Simulation summary

Formula  Symmetry  Case  experiment  Method  Computed bandgap energy [eV]
Cs2O  R-3m  -  band gap = 2.0 eV  HSE06  1.4
YAlO₃ (yttrium orthoaluminate)  No. 74  -  -  r2SCAN  5.0
ZrTa2C3  P21/m  (100) surface, 5.5 Å film  -  PBEsol  0.0
ordered GeSe₀.₇₅S₀.₂₅  -  2D form  -  r2SCAN  1.1
ordered Sn₀.₅Si₀.₅O₂  No. 65  (010) surface plane, thickness t = 9.7 Å  -  HSE06@PBE  3.2
WMoO6  Pmn21  -  -  HSE06@PBE  3.0
ReMoS₂Te₂  No. 8  2D form, 1-layer  -  optB86b-vdW  0.0
ZnAgTi₂  No. 123  (110) surface plane, thickness t = 6.0 Å  -  PBEsol  0.0
ordered Ga₀.₈Al₀.₂As  No. 160  (112̄0) surface plane, thickness t = 8.1 Å  Ga0.8Al0.2As (alloy, F-43m): band gap = 1.7 eV (film, host layers of quantum well solar cell)  r2SCAN  1.4
InAsS₄  No. 10  2D form, 1-layer  -  PBE  0.0
ZnBe₃O₄  No. 38  -  -  HSE06@PBE  5.5
CuRuWTi  No. 99  -  -  r2SCAN  0.0
Al₃CoTaTi  No. 38  (010) surface plane, thickness t = 7.5 Å  -  LDA  0.0
K₂S₃ (potassium trisulfide)  No. 36  (100) surface plane, thickness t = 10.7 Å  -  PBE0@PBE  3.2
ordered Hf₀.₅Zr₀.₅O₂  No. 88  (110) surface plane, thickness t = 3.6 Å  -  PBEsol  3.6
Ag₃Ge  No. 187  (112̄0) surface plane, thickness t = 5.7 Å  -  LDA  0.0